C8H6Br2O2 [No. 14]; r2SCAN+rVV10; volume 12 Å³/atom
Y3ZnSn3 [No. 12]; DFT (r2SCAN); volume 25 Å³/atom